First-principles data

tetragonal CuCr2O4 (I41/amd), Cu-site Ni, 1-in-4 replacement by r2SCAN → highest spin magnetic moment among all atomic sites 2.517 μ_B
Zr2PtNiGe4 (Pm), Ge-site Sb (next to 2 Ni and 1 Pt), 1-in-16 replacement by HSE12s → mean density of states in a window of roughly ±0.4 eV centred on EF 0.407 states/eV per atom
Sr4Se3Te (I4/mmm) by HSE06 → density 4.554 g cm⁻³, mean nearest-neighbour distance 3.148 Å, cell length a 6.394 Å, lattice parameter c 12.75 Å, average bond length from Sr to its 6 closest atoms 3.195 Å
Bi4S3O3 (Cc) by MACE-MPA-0 (machine-learned potential) → formation energy -0.78 eV per atom
VMoSb4 (Cm), Mo-site Nb, 1-in-6 replacement by r²SCAN+SOC (remark: doubtful: it includes the strain energy of another functional's geometry) → substitution energy -0.95 eV
Pd2B (Pnnm), Pd-site Au, 1-in-16 replacement by HSE06 → mean density of states in a window of roughly ±0.4 eV centred on EF 0.209 states/eV per atom
Ba2Ag3GaAl4 (P-4m2), Ag-site Mg (4-fold site), dopant: Mg, 16.7% by r2SCAN → cell length a 4.569 Å, lattice parameter c 11.38 Å, average distance from the dopant site to its 4 nearest neighbors 2.831 Å, per-atom volume change ΔV/V0 1.270 %
Sc2GeTe4 (I-4m2) by PET-OMat-S (machine-learned potential) → volume 29.5 Å³ per atom
Sr2Ca2Bi2S (100) surface (I4/mmm), film thickness 12.9 Å by r2SCAN → ionization potential 3.12 eV
Pb6TeSe3Br4 (P1) by r2SCAN → density 6.373 g cm⁻³, mean nearest-neighbour distance 2.986 Å, cell length a 7.645 Å, unit-cell edge length b 8.835 Å, lattice parameter c 9.083 Å, average bond length from Te to its 5 closest atoms 3.165 Å
Li2UN2 (P-3m1), neutral vacancy on the U sublattice, 30-atom supercell, referenced to the pure elements by PET-OMat-S (machine-learned potential) → E_f 0.52 eV
LiNi2IO6 (R3) by optB86b-vdW+U → highest spin magnetic moment among all atomic sites 1.778 μ_B